Calculated properties

low-density amorphous structure of InGaZnO4 at 5.53 grams per cubic centimetre, O atom (bonded to 1 In, 1 Ga and 2 Zn at 1.84 to 2.29 Å), defect-free, quenched sample 6 by HSE06 on r2SCAN geometries (remark: such values missed their lab check; a learned potential made the glass) → oxygen-17 quadrupolar coupling C_Q -3.27 MHz
Ga2O3 with an amorphous structure, O atom (bonded to 4 Ga; 2.34 Å from the defect) at an O vacancy (charge 0; the missing O was bonded to 3 Ga; nearest metals Ga at 1.3 Å, Ga at 1.7 Å, Ga at 2.4 Å, Ga at 3.3 Å and Ga at 3.7 Å) by HSE06 on r2SCAN geometries (remark: such values missed their lab check; a learned potential made the glass) → oxygen-17 quadrupolar coupling C_Q -2.08 MHz
amorphous In-Zn mixed oxide with a molar In-to-Zn ratio of 1:3, O atom (bonded to 2 In and 1 Zn at 1.94 to 2.14 Å), defect-free, quenched sample 4 by r2SCAN with semicore states (remark: such values missed their lab check; a learned potential made the glass) → oxygen-17 quadrupolar coupling C_Q 3.58 MHz
amorphous In-Ga-Zn oxide (In:Ga:Zn = 1:3:2), O atom (neighbours Ga at 1.88 Å (which has 4 O), Ga at 1.98 Å (4 O), Zn at 2.03 Å (4 O); 2.73 Å from the defect) at interstitial H (charge -1; as H on metal; nearest metals Ga at 1.6 Å, Zn at 2.0 Å, Ga at 2.6 Å, Ga at 2.9 Å and Ga at 3.0 Å) by r2SCAN (remark: such values missed their lab check; a learned potential made the glass; usually not the lowest form at this charge) → oxygen-17 quadrupolar coupling C_Q 5.08 MHz, electric field gradient asymmetry parameter 0.81